First-principles data

Task: estimate the SevenNet-0 (machine-learned potential) result for AlGaTe$_3$ (C2/m, No. 12).
Answer: lowest optical phonon at the zone centre (negative if imaginary) 13.08 cm⁻¹

Q: What does PBE+U give for CoTiGd$_3$ (C2/m, No. 12)?
A: The magnetic moment is 4.49 μB per atom.

Q: What does PBEsol give for NiIrRu$_2$Si$_8$ (P2/m, No. 10) (+1% equibiaxial strain in (001))?
A: The volume is 14.6 Å³ per atom.

Q: What does bond-order (force field) give for Cd4SeTe3 (P3m1) (+1% biaxial strain in the (0001) plane)?
A: The energy relative to the unstrained cell is 1.451 meV/atom and the mean in-plane stress, positive in tension is 0.734 GPa.

Q: What does PET-MAD-S 1.6 (machine-learned potential) give for VAlGe$_2$ (R3m, No. 160) (P = 5 GPa)?
A: The volume is 17.5 Å³ per atom.

Task: estimate the r2SCAN result for TiLi$_8$O$_6$ (P6$_3$cm, No. 185) (lattice parameters set to Li$_8$SiO$_6$ values).
Answer: calculated band gap 4.73 eV

Q: What does r2SCAN give for Cs6CuAgO2 (P-6m2) (-0.5% biaxial strain in the (0001) plane)?
A: The lattice constant a is 8.001 Å, the lattice constant c is 7.187 Å, the density is 4.171 g/cm³, the mean distance to the nearest neighbour is 3.060 Å, the shortest distance from O to its first shell of neighbours is 2.824 Å and the longest distance from O to its first shell of neighbours is 2.825 Å.

Q: What does PBE give for BaCaSn2O6 (P4/mmm)?
A: The bulk modulus is 140 GPa.